DFT results

ordered WSe$_{0.5}$Te$_{1.5}$ in Pm, Nb substitutional on W (site 2 of 4), 12.5% Nb substitution; r²SCAN+D3(BJ); unit-cell edge length a: 6.300 Å; b: 3.416 Å; lattice parameter c: 13.95 Å; average distance from the dopant site to its 8 nearest neighbors: 2.816 Å; relative change in mean atomic volume: 0.200 %
W$_{2}$NbTiS$_{4}$Se$_{4}$ in P$\bar{6}$m2; PBE+D3(BJ); unit-cell edge length a: 3.290 Å; lattice parameter c: 24.48 Å